compound; system; method; remark; peak cross-section of the O K-edge absorption (1st of 3 peaks) [Mb]; peak cross-section of the O K-edge absorption (2nd of 3 peaks) [Mb]; peak cross-section of the O K-edge absorption (3rd of 3 peaks) [Mb]
low-density a-InGaZnO4 model with ρ = 5.53 g·cm⁻³; O atom (neighbours Zn at 1.82 Å (which has 3 O), Zn at 1.90 Å (4 O), In at 2.14 Å (5 O)), quenched structure 2, no defects, broadening of 1 eV, energy axis shifted so the ZnO peak matches experiment; LAK with a full core hole on r²SCAN geometries; "not checked against measurements; a learned potential made the glass"; 1.22; 0.67; 0.58